Calculated properties

CH5NO2 in Pc, monoclinic, 4 GPa; MACE-MPA-0+D3(BJ) (machine-learned potential); average volume per atom 8 Å³ per atom